First-principles data

Ag at the Σ9 (221)[1-10] symmetric tilt grain boundary in fcc Cu, substitutional (Cu replaced), solute loading 5.21 atoms per nm² by DFT (r2SCAN) (remark: the solute changed the boundary's structure) → shortest Ag–Ag interatomic distance 2.53 angstrom, minimum Ag-Cu distance 2.72 angstrom, Bader charge on the silver solute -0.05 e, additional expansion perpendicular to the boundary plane vs. the clean boundary 0.18 angstrom